compound	symmetry	system	functional	remark	result
Na2UO4	Pbam	+3% shear strain between [010] and [100]	PBEsol	without LO-TO splitting	highest zone-center phonon frequency 748 cm⁻¹
ZnCsP	P$\bar{6}$m2	ε_[1$\bar{1}$00] = -2.4%, uniaxial	r2SCAN+D3(BJ)	-	computed smallest direct gap 1.098 eV
Ga8As3Sb5	P3m1	+0.75% shear strain between [11-20] and [1-100]	SevenNet-0 (machine-learned potential)	-	energy relative to the unstrained cell 0.086 meV/atom; shear stress 0.133 GPa
CdMg7S5Se3	P3m1	-	SevenNet-0 (machine-learned potential)	-	bulk modulus 50 GPa
ZrMoSi	P-62m	-	LDA	doubtful: it includes the strain energy of another functional's geometry	formation energy -0.7 eV per atom
Ta$_{2}$Pb$_{2}$O$_{7}$	C2/m	-	PBEsol	-	volume 18 Å³ per atom
HgCd$_{3}$Se$_{4}$	Pm	ε$_{biax}$ = -1.2% in the (100) plane	Stillinger-Weber (force field)	-	volume 27 Å³ per atom
In$_{3}$Rh	P4$_{2}$/mnm	under an applied pressure of 2 GPa	TASK	-	computed band gap 0.0 eV